When the (001) surface of Ni4CuSe8 (F-43m) (4.9 Å film) is calculated with DFT-HSE06 (remark: doubtful: it includes the strain energy of another functional's geometry), the surface energy per unit area is 0.3 J/m2.

When Sr6Ag6Zn15Ga (P1) is calculated with DFT-r2SCAN, the electronic DOS in a window of about ±0.4 eV centered on the Fermi energy is 0.429 states/eV per atom.

When the (110) facet of Y5Cu4Ga (P4/mmm) (7.3 Å film) is calculated with DFT-r2SCAN, the average nearest-neighbour interatomic distance is 2.913 angstrom, the film thickness t from the outermost nuclear positions is 5.060 angstrom and the minimum nearest-neighbour distance is 2.778 angstrom.

When the (100) facet of Pt2AgB (P21/m) (11.2 Å film) is calculated with DFT-r2SCAN, the electron work function is 5.1 eV.

When Hf2V3Pt (R-3m) is calculated with DFT (LDA), the electronic DOS in a window of about ±0.4 eV centered on the Fermi energy is 0.915 states/eV per atom.

When the (11-20) facet of YLuO3 (R3c) (8.5 Å film) is calculated with WC, the IP is 5.4 eV.

We ran optB86b-vdW on the (001) facet of AuCu2 (I41/amd) (17.2 Å film) (remark: doubtful: it includes the strain energy of another functional's geometry) and found that its surface energy per unit area is 1.4 J/m2.

We ran BEEF-vdW on Cu6InSn (P-6m2) and found that its electronic DOS in a window of about ±0.2 eV centered on the Fermi energy is 0.301 states/eV per atom.

When LaPd5Ge2 (C2/m) is calculated with TM, the electronic DOS in a window of about ±0.4 eV centered on the Fermi energy is 0.488 states/eV per atom.

We ran DFT-PBEsol on a neutral Ta vacancy (site 2 of 7) in Ta13W3 (Amm2) (32-atom cell) and found that its electronic DOS in a window of about ±0.4 eV centered on the Fermi energy is 1.076 states/eV per atom.

When neutral antisite Si on the Sn sublattice (site 3 of 5) in Si7Ge2Sn5 (P1) (42-atom cell, from the pure elements) is calculated with DFT-PBEsol, the E_f is 0.0 eV.

We ran DFT (LDA) on neutral antisite As on the Al sublattice (site 1 of 2) in In3Ga2Al2As7 (P1) (28-atom cell) and found that its calculated E_LUMO − E_HOMO is 0.000 eV.

We ran DFT-r2SCAN on a neutral vacant Cl site in Fr2SiCl6 (Fm-3m) (36-atom cell) and found that its average outward breathing displacement of the defect's nearest neighbours is 0.098 angstrom and its maximum displacement of a host atom from its unrelaxed position is 0.105 angstrom.

When a Hf-on-Zn substitution in kesterite Cu2ZnSnS4 (1 in 5) is calculated with DFT-HSE06 (remark: doubtful), the calculated largest eigenvalue gap in the neighborhood of the Fermi level is 1.020 eV.

We ran r2SCAN+SOC on a neutral vacant Ti site (next to 4 Sb and 8 Ti) in Ti5In2Sb (I4/mmm) (32-atom cell, from the pure elements) (remark: doubtful: it includes the strain energy of another functional's geometry) and found that its E_f is 1.7 eV.

We ran DFT-r2SCAN on MoNbAs3 (C2/m) and found that its enthalpy of formation is -0.4 eV atom⁻¹.